Computed values

DFT-HSE06 run on RbNbO3 (No. 99) finished: theoretical band gap Eg = 2.87 eV
r²SCAN+rVV10 run on CuCrS2 (R3m) finished: heat of formation = -0.78 eV atom⁻¹